[r2SCAN+U] 4H-SrMnO3 (space group P63/mmc): V_zz(Mn) = -0.63 ×10²¹ V/m², η_Q(Mn) = 0.00, unsigned quadrupole coupling constant (QCC) of Mn = 5.04 MHz, highest ν_NQR(Mn) = 1.51 MHz
[DFT-r2SCAN] InZn2Sc (space group Amm2, orthorhombic): spectral extent of optical hyperbolicity = 0.00 eV, average imaginary part of the interband relative permittivity (800–2500 nm) = 37
[DFT-r2SCAN] MgEuSi (space group Pnma, orthorhombic): europium 5d occupation number per atom = 1.8, occupied Eu 5d band center relative to the Fermi level = -2.67 eV, europium 4f occupation number per atom = 6.8, occupied Eu 4f band center relative to the Fermi level = -0.30 eV, silicon 3p occupation number per atom = 3.6, occupied Si 3p band center relative to the Fermi level = -1.98 eV
[r2SCAN+rVV10] Ca2InBi5 (space group Cmmm): ε_2 at 3 eV excluding the intraband (Drude) term = 9.0, ε_2 at 5 eV excluding the intraband (Drude) term = 5.3